DFT results

DFT (r2SCAN) run on tetragonal Heusler Rh2FeSb(001) surface, terminated by half a layer of FeSb, with 2 Rh beneath finished: surface energy σ = 1.4 J m-2